Calculations on C18H20Li2O12 (P-1) with r2SCAN+rVV10 yield an average volume per atom of 8.8 Å³ per atom. With r2SCAN, we obtain for CaMg2RuH8 (P-3m1) an average volume per atom of 9.5 Å³ per atom.